DFT results

Q: What does ωB97M-V//r2SCAN+rVV10 give for the reaction ZrBr4* → Zr vacancy + ZrBr4(g) at a top Zr atom (originally bonded to 6 F; already out on the surface, 6.4 Å from its lattice site) on F-terminated m-ZrO₂(-111) (18.0 F nm⁻²) (rebuilt surface, 1.33 nm² simulation cell) (remark: not checked against measurements; a state may be metastable; the surface has many rebuilt forms, and lower ones may exist; the surface is metastable, as it has a lower form)?
A: The energy cost of releasing the etch product from the surface into the gas phase is 2.31 eV.

Q: What does ωB97M-V//r2SCAN+rVV10 give for the reaction Al(SCH3)* + 2 F* → Al vacancy + AlF2(SCH3)(g) at a top Al atom (originally bonded to 6 F) on α-AlF3(01-12) at its sixfold site (1.92 nm² cell) (remark: not checked against measurements)?
A: The energy cost of releasing the etch product from the surface into the gas phase is 5.49 eV.

Q: What does RPBE//r2SCAN+rVV10 give for the reaction Al(NMe3)* + 3 F* → Al vacancy + AlF3(NMe3)(g) at a top Al atom (originally bonded to 3 F and 3 O) on fluorinated α-Al2O3(0001), with 10.2 F per nm² (in a rebuilt form of the surface, 1.37 nm² cell) (remark: not checked against measurements; a state may be metastable; the surface has many rebuilt forms, and lower ones may exist)?
A: The energy cost of releasing the etch product from the surface into the gas phase is 1.99 eV.

Q: What does RPBE//r2SCAN+rVV10 give for the reaction PbCl* + F* → Pb vacancy + PbFCl(g) at a top Pb atom (originally bonded to 7 F) on β-PbF2(111) (1.35 nm² cell) (remark: not checked against measurements; may include a rearrangement of the surface; the vacancy's form may be peculiar to r2SCAN+rVV10)?
A: The energy cost of releasing the etch product from the surface into the gas phase is 1.80 eV.

Q: What does ωB97M-V//r2SCAN+rVV10 give for the reaction Hf(C2H5)4* → Hf vacancy + Hf(C2H5)4(g) at a top Hf atom (originally bonded to 6 F) on glassy HfOF₂ (periodic surface cell, 1.39 nm² in area) (remark: not checked against measurements; one site of one small amorphous model)?
A: The energy cost of releasing the etch product from the surface into the gas phase is 2.69 eV.

Q: What does HSE06-D3(BJ)//r2SCAN+rVV10 give for the reaction Sn(NH2)4* → Sn vacancy + Sn(NH2)4(g) at a top Sn atom (originally bonded to 6 F) on (001) surface of SnF₄ (periodic surface cell, 1.65 nm² in area) (remark: not checked against measurements; a state may be metastable)?
A: The energy cost of releasing the etch product from the surface into the gas phase is 5.91 eV.

Q: What does RPBE//r2SCAN+rVV10 give for the reaction Ga(OH)2* + F* → Ga vacancy + GaF(OH)2(g) at a top Ga atom (originally bonded to 5 F) on GaF3(01-12) at its fivefold site (2.01 nm² cell) (remark: not checked against measurements)?
A: The energy cost of releasing the etch product from the surface into the gas phase is 2.79 eV.

Q: What does ωB97M-V//r2SCAN+rVV10 give for the reaction Sr(OiPr)* + F* → Sr vacancy + SrF(OiPr)(g) at a top Sr atom (originally bonded to 7 F) on (111) surface of SrF₂ (periodic surface cell, 1.29 nm² in area) (remark: not checked against measurements)?
A: The energy cost of releasing the etch product from the surface into the gas phase is 6.88 eV.

Q: What does ωB97M-V//r2SCAN+rVV10 give for the reaction Sc(NMe2)3* → Sc vacancy + Sc(NMe2)3(g) at a top Sc atom (originally bonded to 6 F) on ScF₃(100) surface at a six-coordinate site (periodic surface cell, 1.62 nm² in area) (remark: not checked against measurements; a state may be metastable; includes a rearrangement of the surface; the vacancy's form may be peculiar to r2SCAN+rVV10)?
A: The energy cost of releasing the etch product from the surface into the gas phase is 4.08 eV.

Task: estimate the HSE06-D3(BJ)//r2SCAN+rVV10 result for the reaction Zr(CH3CN)2* + 4 F* → Zr vacancy + ZrF4(CH3CN)2(g) at a top Zr atom (originally bonded to 6 F) on β-ZrF₄ (100) surface (periodic surface cell, 1.54 nm² in area) (remark: not checked against measurements).
Answer: energy cost of releasing the etch product from the surface into the gas phase 4.29 eV

Q: What does HSE06-D3(BJ)//r2SCAN+rVV10 give for the reaction La(OCH3)2* + Cl* → La vacancy + LaCl(OCH3)2(g) at a top La atom (originally bonded to 8 Cl) on (10-10) surface of LaCl₃ (periodic surface cell, 1.96 nm² in area) (remark: not checked against measurements)?
A: The energy cost of releasing the etch product from the surface into the gas phase is 4.99 eV.

Q: What does r2SCAN+rVV10 give for the reaction GaCl3(NMe3)* + 3 H* (on O) → Ga vacancy holding 3 H + GaCl3(NMe3)(g) at a top Ga atom (originally bonded to 3 O) on bare beta-Ga₂O₃(010) (periodic surface cell, 1.37 nm² in area) (remark: not checked against measurements; a state may be metastable; the surface is metastable, as it has a lower form)?
A: The energy cost of releasing the etch product from the surface into the gas phase is 2.93 eV.

Task: estimate the HSE06-D3(BJ)//r2SCAN+rVV10 result for the reaction Ag(CO)* + Cl* → Ag vacancy + AgCl(CO)(g) at a top Ag atom (originally bonded to 4 Cl) on (100) surface of AgCl (periodic surface cell, 1.81 nm² in area) (remark: not checked against measurements; the whole slab distorted, so it may not be the real surface).
Answer: energy cost of releasing the etch product from the surface into the gas phase 2.12 eV

Task: estimate the RPBE//r2SCAN+rVV10 result for the reaction YCl* + 2 F* → YF2Cl(g) at the added Y atom (originally bonded to 6 F) on YF₃(010) + 1 YF₃ unit (periodic surface cell, 1.66 nm² in area) (remark: not checked against measurements).
Answer: energy cost of releasing the etch product from the surface into the gas phase 1.81 eV

Task: estimate the r2SCAN+rVV10 result for the reaction Pd(THF)* + 2 Cl* → Pd vacancy + PdCl2(THF)(g) at a top Pd atom (originally bonded to 4 Cl) on α-PdCl2(110) (1.55 nm² cell) (remark: not checked against measurements; a state may be metastable).
Answer: energy cost of releasing the etch product from the surface into the gas phase 4.05 eV

Q: What does ωB97M-V//r2SCAN+rVV10 give for the reaction La(dmae)3* → La vacancy + La(dmae)3(g) (dmae = 2-dimethylaminoethoxide) at a top La atom (originally bonded to 9 F) on (0001) surface of LaF₃ (periodic surface cell, 1.33 nm² in area) (remark: not checked against measurements; a state may be metastable; crowded by its periodic images)?
A: The energy cost of releasing the etch product from the surface into the gas phase is 7.20 eV.

Task: estimate the rev-vdW-DF2//r2SCAN+rVV10 result for the reaction Hf(CNCH3)2* + 4 Cl* → Hf vacancy + HfCl4(CNCH3)2(g) at a top Hf atom (originally bonded to 4 O and 3 Cl) on Cl-terminated m-HfO₂(-111) (9.2 Cl nm⁻²) (periodic surface cell, 1.31 nm² in area) (remark: not checked against measurements; a state may be metastable; includes the strain of a crowded layer; may include a rearrangement of the surface).
Answer: energy cost of releasing the etch product from the surface into the gas phase 1.76 eV

Task: estimate the HSE06-D3(BJ)//r2SCAN+rVV10 result for the reaction Zr(acac)3* + F* → Zr vacancy + ZrF(acac)3(g) at a top Zr atom (originally bonded to 6 F) on glassy ZrF₄ (periodic surface cell, 1.39 nm² in area) (remark: not checked against measurements; a state may be metastable; crowded by its periodic images; one site of one small amorphous model).
Answer: energy cost of releasing the etch product from the surface into the gas phase 3.05 eV

Task: estimate the r2SCAN+rVV10 result for the reaction Si(OCH3)4* + 4 H* (on O) → Si vacancy holding 4 H + Si(OCH3)4(g) at a top Si atom (originally bonded to 4 O) on amorphous SiO₂ bearing 1.4 free OH groups per nm² (periodic surface cell, 1.45 nm² in area) (remark: not checked against measurements; a state may be metastable; another Si also takes a fifth neighbour, which the equation doesn't show; one patch of a glass that a learned potential made; the site is in a strained three-membered ring; the surface is metastable, as it has a lower form).
Answer: energy cost of releasing the etch product from the surface into the gas phase 1.76 eV

Task: estimate the RPBE//r2SCAN+rVV10 result for the reaction Cd(NH3)* + 2 F* → Cd vacancy + CdF2(NH3)(g) at a top Cd atom (originally bonded to 7 F) on (111) surface of CdF₂ (periodic surface cell, 1.50 nm² in area) (remark: not checked against measurements).
Answer: energy cost of releasing the etch product from the surface into the gas phase 2.47 eV

Q: What does HSE06-D3(BJ)//r2SCAN+rVV10 give for the reaction CaCl2(NH3)* + 2 H* (on O) → Ca vacancy holding 2 H + CaCl2(NH3)(g) at a top Ca atom (originally bonded to 5 O) on clean CaO(100) (periodic surface cell, 1.37 nm² in area) (remark: not checked against measurements; a state may be metastable)?
A: The energy cost of releasing the etch product from the surface into the gas phase is 4.05 eV.

Q: What does RPBE//r2SCAN+rVV10 give for the reaction Co(OH)* + Cl* → Co vacancy + CoCl(OH)(g) at a top Co atom (originally bonded to 5 Cl) on (10-14) surface of CoCl₂ (periodic surface cell, 1.49 nm² in area) (remark: not checked against measurements)?
A: The energy cost of releasing the etch product from the surface into the gas phase is 1.24 eV.

Task: estimate the HSE06-D3(BJ)//r2SCAN+rVV10 result for the reaction Cr(CH3)3* → Cr vacancy + Cr(CH3)3(g) at a top Cr atom (originally bonded to 5 F) on 5-fold site on the CrF₃(01-12) surface (periodic surface cell, 1.27 nm² in area) (remark: not checked against measurements; a state may be metastable; includes a rearrangement of the surface).
Answer: energy cost of releasing the etch product from the surface into the gas phase 2.13 eV

Task: estimate the ωB97M-V//r2SCAN+rVV10 result for the reaction Li(OH)* → Li vacancy + Li(OH)(g) at a top Li atom (originally bonded to 5 F) on (100) surface of LiF (periodic surface cell, 1.18 nm² in area) (remark: not checked against measurements).
Answer: energy cost of releasing the etch product from the surface into the gas phase 3.85 eV